{"compound": "CdInPS", "space_group": "P3m1", "method": "r2SCAN", "enthalpy of formation [eV atom⁻¹]": -0.58}
{"compound": "GeSbS", "space_group": "Pnna, #52", "method": "HSE06+D3", "enthalpy of formation [eV atom⁻¹]": -0.16}
{"compound": "Cs₆Rb₃AuO", "space_group": "Ama2, #40", "method": "r2SCAN", "enthalpy of formation [eV atom⁻¹]": -0.35}
{"compound": "AgHgCdInS₄", "space_group": "I4̄, #82", "method": "r2SCAN+rVV10", "enthalpy of formation [eV atom⁻¹]": -0.52}